Calculated properties

F at the Σ13 symmetric tilt grain boundary of fcc Cu with boundary plane (431) and tilt axis [$\bar{1}$11], solute on the Cu site 0.8 Å away from the interface plane, boundary area of 0.98 nm² per solute atom
functional: DFT (r2SCAN)
remark: this method missed its lab check; the solute relaxes over 1 Å off that site
segregation energy relative to a substitutional site in bulk Cu (negative = favorable segregation): -0.79 eV